Simulation summary

Task: estimate the r2SCAN+rVV10 result for the (10-10) face of AgCaSb [P6₃mc, No. 186] (top layer half a plane of Ca, then AgSb, from the bulk band edges).
Answer: VBM depth below vacuum 2.0 eV

Q: What does r2SCAN with HSE06 band edges give for N at the O position (NO) in B₆Ba₇O₁₈Zr [R-3, No. 148] (18f site, fractional coordinates 0.04, 0.15, 0.38)?
A: The number of singly occupied orbitals in the +1 charge state is 0.00, the number of singly occupied orbitals in the 0 charge state is 1 and the number of singly occupied orbitals in the -1 charge state is 0.00.

Q: What does r2SCAN give for the (20-1) face of Au₁₁Mn₃ [C2/m, No. 12] (top layer half a plane of Au, then Au, Au, Au and Mn)?
A: The on-site magnetic moment μ of the outermost Mn atoms is 4.34 μB.

Task: estimate the r2SCAN+rVV10 with HSE06 band edges result for P at the Se position (PSe) in Ge₄Se₉ [Pca2₁, No. 29] (at (0.18, 0.54, 0.81), Wyckoff 4a).
Answer: luminescence band width at 300 K for capture of an electron by the defect with charge 0 0.42 eV

Task: estimate the r2SCAN result for the (001) face of FeO₄Ru [P2₁/c, No. 14] (top layer 2 O, then FeRu).
Answer: γ_surf 1.3 J m⁻²

Task: estimate the r2SCAN result for the (0001) face of Cu₂LiP₂Yb [P-3m1, No. 164] (top layer half a plane of Li, then Cu).
Answer: on-site magnetic moment μ of the outermost Yb atoms 0.42 μB

Q: What does r2SCAN+rVV10 give for the (111) surface of Sr3InO [Pm-3m] (ending in half a plane of O over Sr3In)?
A: The outward relaxation of surface O atoms relative to the slab center is -0.56 angstrom.

Task: estimate the r2SCAN result for the (001) face of O₈TaTi₃ [P2, No. 3] (top layer 2 O, then Ta, from the bulk band edges).
Answer: VBM depth below vacuum 4.3 eV

Q: What does r2SCAN with HSE06 band edges give for Si at the Ga position (SiGa) in chalcopyrite In₀.₅Ga₀.₅P (in the growth environment that most promotes this defect)?
A: The defect formation energy at mid-gap is 0.07 eV.

Task: estimate the r2SCAN+U result for the (0001) face of Mn₂O₈Sr₃ [R-3m, No. 166] (top layer Sr, then 3 O, from the bulk band edges).
Answer: electron affinity 1.5 eV

Task: estimate the HSE06 result for Te on As's site next to a vacancy of As in CuAu-I ordered InGaAs2 [P-4m2] (an ordered alloy).
Answer: Eb (positive if bound) for Te_As¹⁺ + V_As¹⁺ -> (Te_As–V_As)²⁺ -0.01 eV and Eb (positive if bound) for Te_As¹⁺ + V_As¹⁺ + 2 e⁻ -> (Te_As–V_As)⁰ 0.06 eV

Task: estimate the r2SCAN+rVV10 with HSE06 band edges result for In at the Cd position (InCd) in CdGaSbSe [R3m, No. 160].
Answer: (1+/0) defect level above the top of the valence band 0.96 eV and donor ionization energy (1+/0) 0.01 eV